Calculated properties

perfect crystal of fcc Cu, uniaxial tensile strain perpendicular to (001) at 0 K, no Poisson contraction or shear, minimal cell precluding slip, positive in tension; DFT-r2SCAN; normal stress at 18% strain 22.1 GPa; normal stress at 21% strain 23.9 GPa; normal stress at 24% strain 25.3 GPa; normal stress at 27% strain 26.3 GPa; normal stress at 30% strain 26.8 GPa; normal stress at 33% strain 26.9 GPa
Σ3 (111)[1-10] symmetric tilt grain boundary in L12 Al3Sc, extension normal to the interface at 0 K, in-plane cell vectors frozen, 40-site bicrystal, minimum width 5.8 Å, interfaces 12 Å apart, 450 eV kinetic energy cutoff, strain relative to the solute-free bicrystal length, tensile stress positive; DFT-PBEsol; normal stress at 0% strain 0.0 GPa; normal stress at 3% strain 5.0 GPa; normal stress at 6% strain 8.7 GPa; normal stress at 9% strain 11.4 GPa; normal stress at 12% strain 13.1 GPa; normal stress at 15% strain 14.0 GPa